We ran GGA-PBEsol on HfNb$_2$WO$_{10}$ (space group P4, No. 75) (at 10 GPa) and found that its absorption edge at α = 10 μm⁻¹ is 3.567 eV, its reflectivity at 589 nm is 20.21 %, its n at 589 nm is 2.634, its extinction coefficient at 589 nm is 0.002, its n at 193 nm is 1.984 and its extinction coefficient at 193 nm is 1.212.

We ran HSE on calcium fluorosilicate (space group R$\bar{3}$, No. 148) (+1% uniaxial strain along [0001]) and found that its absorption edge at α = 10 μm⁻¹ is 10.97 eV, its reflectivity at 589 nm is 1.702 %, its n at 589 nm is 1.300, its extinction coefficient at 589 nm is 0.000, its n at 193 nm is 1.337 and its extinction coefficient at 193 nm is 0.000.